Zr3Rh5 (Cmcm), r2SCAN structure, axes b < c < a
functional: PBEsol + Boltzmann transport with a constant relaxation time
remark: the same calculation in r2SCAN missed its lab check on Hall coefficients for a constant mean free path; a component's sign depends on the scattering that is assumed
ordinary RH at 295 K (H ∥ a, low-field limit, negative if electron-like): 3.43 ×10⁻¹⁰ m³/C
295 K ordinary Hall coeff. (low field, B along b, − for electrons, + for holes): 2.93 ×10⁻¹⁰ m³/C
normal Hall coefficient at 295 K in a weak magnetic field parallel to c (negative for n-type conduction): 2.44 ×10⁻¹⁰ m³/C
direction-averaged ordinary low-field Hall coefficient RH at 295 K (negative for electrons): 2.94 ×10⁻¹⁰ m³/C

D022 HfGa3
functional: r2SCAN + Boltzmann transport with electron-phonon scattering
remark: this method missed its lab check on Hall coefficients for a constant mean free path; the functionals disagree on the Hall coefficient's sign
ordinary RH at 295 K (H ∥ a, low-field limit, negative if electron-like): -0.191 ×10⁻¹⁰ m³/C
normal Hall coefficient at 295 K in a weak magnetic field parallel to c (negative for n-type conduction): 1.05 ×10⁻¹⁰ m³/C
direction-averaged ordinary low-field Hall coefficient RH at 295 K (negative for electrons): 0.224 ×10⁻¹⁰ m³/C
Hall mobility μH limited by electron-phonon scattering (T = 295 K, from orientationally averaged quantities): 2.0 cm²/(V s)

La3Ir2 (R-3), r2SCAN structure
functional: r2SCAN + Boltzmann transport with a constant relaxation time
remark: this method missed its lab check on Hall coefficients for a constant mean free path; the structure isn't fully relaxed
ordinary RH at 295 K (H ∥ a, low-field limit, negative if electron-like): -0.186 ×10⁻¹⁰ m³/C
normal Hall coefficient at 295 K in a weak magnetic field parallel to c (negative for n-type conduction): -12.1 ×10⁻¹⁰ m³/C
direction-averaged ordinary low-field Hall coefficient RH at 295 K (negative for electrons): -4.14 ×10⁻¹⁰ m³/C

hexagonal osmium boride Os2B3 (P63/mmc), DFT-r2SCAN optimised crystal structure
functional: r2SCAN + Boltzmann transport with a constant mean free path
remark: this method missed its lab check
ordinary RH at 295 K (H ∥ a, low-field limit, negative if electron-like): 5.71 ×10⁻¹⁰ m³/C
normal Hall coefficient at 295 K in a weak magnetic field parallel to c (negative for n-type conduction): -2.13 ×10⁻¹⁰ m³/C
direction-averaged ordinary low-field Hall coefficient RH at 295 K (negative for electrons): 3.10 ×10⁻¹⁰ m³/C

tetragonal Hf-Ag compound HfAg (P4/nmm), DFT-r2SCAN optimised crystal structure
functional: r2SCAN + Boltzmann transport with a constant relaxation time
remark: this method missed its lab check on Hall coefficients for a constant mean free path; a component's sign depends on the scattering that is assumed
ordinary RH at 295 K (H ∥ a, low-field limit, negative if electron-like): -0.106 ×10⁻¹⁰ m³/C
normal Hall coefficient at 295 K in a weak magnetic field parallel to c (negative for n-type conduction): 1.22 ×10⁻¹⁰ m³/C
direction-averaged ordinary low-field Hall coefficient RH at 295 K (negative for electrons): 0.337 ×10⁻¹⁰ m³/C

orthorhombic Ca-Zn-Sn compound Ca2Zn3Sn6 (Cmcm), geometry optimized at the r²SCAN level, axis convention c < a < b
functional: LAK + Boltzmann transport with a constant mean free path
remark: the same calculation in r2SCAN missed its lab check; the mean Hall coefficient's sign depends on the scattering that is assumed
ordinary RH at 295 K (H ∥ a, low-field limit, negative if electron-like): 4.16 ×10⁻¹⁰ m³/C
295 K ordinary Hall coeff. (low field, B along b, − for electrons, + for holes): -13.6 ×10⁻¹⁰ m³/C
normal Hall coefficient at 295 K in a weak magnetic field parallel to c (negative for n-type conduction): 0.509 ×10⁻¹⁰ m³/C
direction-averaged ordinary low-field Hall coefficient RH at 295 K (negative for electrons): -2.97 ×10⁻¹⁰ m³/C

TaBe2 (Fd-3m), r2SCAN structure
functional: LAK + Boltzmann transport with a constant mean free path
remark: the same calculation in r2SCAN missed its lab check; the mean Hall coefficient's sign depends on the scattering that is assumed
initial slope dρ_H/dB of the ordinary Hall resistivity at 295 K (negative if electron-like): -0.326 ×10⁻¹⁰ m³/C

CrB-type NiB, r2SCAN-relaxed structure, a < c < b
functional: r2SCAN + Boltzmann transport with a constant relaxation time
remark: this method missed its lab check on Hall coefficients for a constant mean free path
ordinary RH at 295 K (H ∥ a, low-field limit, negative if electron-like): 0.486 ×10⁻¹⁰ m³/C
295 K ordinary Hall coeff. (low field, B along b, − for electrons, + for holes): 3.20 ×10⁻¹⁰ m³/C
normal Hall coefficient at 295 K in a weak magnetic field parallel to c (negative for n-type conduction): 1.68 ×10⁻¹⁰ m³/C
direction-averaged ordinary low-field Hall coefficient RH at 295 K (negative for electrons): 1.79 ×10⁻¹⁰ m³/C

hexagonal scandium rhodium phosphide ScRh6P4 (P-6), DFT-r2SCAN optimised crystal structure
functional: r2SCAN with spin–orbit coupling + Boltzmann transport with a constant mean free path
remark: the same calculation in r2SCAN missed its lab check; so anisotropic that a polycrystal's value can lie far from the mean
ordinary RH at 295 K (H ∥ a, low-field limit, negative if electron-like): -5.69 ×10⁻¹⁰ m³/C
normal Hall coefficient at 295 K in a weak magnetic field parallel to c (negative for n-type conduction): -2.73 ×10⁻¹⁰ m³/C
direction-averaged ordinary low-field Hall coefficient RH at 295 K (negative for electrons): -4.70 ×10⁻¹⁰ m³/C

orthorhombic Rh-Pb compound Rh4Pb5 (Fmmm), structure optimized with r2SCAN, axes chosen so that c > b > a
functional: r2SCAN with spin–orbit coupling + Boltzmann transport with a constant relaxation time
remark: the same calculation in r2SCAN missed its lab check on Hall coefficients for a constant mean free path; a component's sign depends on the scattering that is assumed
ordinary RH at 295 K (H ∥ a, low-field limit, negative if electron-like): 3.75 ×10⁻¹⁰ m³/C
295 K ordinary Hall coeff. (low field, B along b, − for electrons, + for holes): 4.04 ×10⁻¹⁰ m³/C
normal Hall coefficient at 295 K in a weak magnetic field parallel to c (negative for n-type conduction): 4.05 ×10⁻¹⁰ m³/C
direction-averaged ordinary low-field Hall coefficient RH at 295 K (negative for electrons): 3.94 ×10⁻¹⁰ m³/C

hexagonal lutetium nickel boride Lu3Ni7B2 (P63/mmc), DFT-r2SCAN optimised crystal structure
functional: r2SCAN + Boltzmann transport with a constant mean free path
remark: this method missed its lab check
ordinary RH at 295 K (H ∥ a, low-field limit, negative if electron-like): -3.46 ×10⁻¹⁰ m³/C
normal Hall coefficient at 295 K in a weak magnetic field parallel to c (negative for n-type conduction): -0.343 ×10⁻¹⁰ m³/C
direction-averaged ordinary low-field Hall coefficient RH at 295 K (negative for electrons): -2.42 ×10⁻¹⁰ m³/C

orthorhombic tantalum ruthenium telluride TaRuTe4 (Pmn21), structure optimized with r2SCAN, axes chosen so that c > b > a
functional: r2SCAN + Boltzmann transport with a constant relaxation time
remark: this method missed its lab check on Hall coefficients for a constant mean free path; without dispersion, so weakly bound layers or chains may lie too far apart; a component's sign depends on the scattering that is assumed; so anisotropic that a polycrystal's value can lie far from the mean
ordinary RH at 295 K (H ∥ a, low-field limit, negative if electron-like): 66.8 ×10⁻¹⁰ m³/C
295 K ordinary Hall coeff. (low field, B along b, − for electrons, + for holes): 16.9 ×10⁻¹⁰ m³/C
normal Hall coefficient at 295 K in a weak magnetic field parallel to c (negative for n-type conduction): 0.853 ×10⁻¹⁰ m³/C
direction-averaged ordinary low-field Hall coefficient RH at 295 K (negative for electrons): 28.2 ×10⁻¹⁰ m³/C

monoclinic Ca-Pt compound Ca5Pt2 (C2/c), structure optimized with r2SCAN, axes chosen so that a > c > b
functional: LAK + Boltzmann transport with a constant relaxation time
remark: the same calculation in r2SCAN missed its lab check on Hall coefficients for a constant mean free path
direction-averaged ordinary low-field Hall coefficient RH at 295 K (negative for electrons): -3.32 ×10⁻¹⁰ m³/C

MnP-type NiSi (Pnma), r2SCAN-optimized geometry with lattice parameters b < a < c
functional: LAK + Boltzmann transport with a constant mean free path
remark: the same calculation in r2SCAN missed its lab check
ordinary RH at 295 K (H ∥ a, low-field limit, negative if electron-like): 0.820 ×10⁻¹⁰ m³/C
295 K ordinary Hall coeff. (low field, B along b, − for electrons, + for holes): -3.86 ×10⁻¹⁰ m³/C
normal Hall coefficient at 295 K in a weak magnetic field parallel to c (negative for n-type conduction): 0.396 ×10⁻¹⁰ m³/C
direction-averaged ordinary low-field Hall coefficient RH at 295 K (negative for electrons): -0.880 ×10⁻¹⁰ m³/C

D019 MgCd3, DFT-r2SCAN optimised crystal structure
functional: HSE06 + Boltzmann transport with a constant relaxation time
remark: the same calculation in r2SCAN missed its lab check on Hall coefficients for a constant mean free path
ordinary RH at 295 K (H ∥ a, low-field limit, negative if electron-like): 1.65 ×10⁻¹⁰ m³/C
normal Hall coefficient at 295 K in a weak magnetic field parallel to c (negative for n-type conduction): 0.298 ×10⁻¹⁰ m³/C
direction-averaged ordinary low-field Hall coefficient RH at 295 K (negative for electrons): 1.20 ×10⁻¹⁰ m³/C

hexagonal Mg-Au-Ga compound MgAu2Ga (P63/mmc), DFT-r2SCAN optimised crystal structure
functional: PBEsol + Boltzmann transport with a constant relaxation time
remark: the same calculation in r2SCAN missed its lab check on Hall coefficients for a constant mean free path; so anisotropic that a polycrystal's value can lie far from the mean
ordinary RH at 295 K (H ∥ a, low-field limit, negative if electron-like): 2.71 ×10⁻¹⁰ m³/C
normal Hall coefficient at 295 K in a weak magnetic field parallel to c (negative for n-type conduction): -0.176 ×10⁻¹⁰ m³/C
direction-averaged ordinary low-field Hall coefficient RH at 295 K (negative for electrons): 1.75 ×10⁻¹⁰ m³/C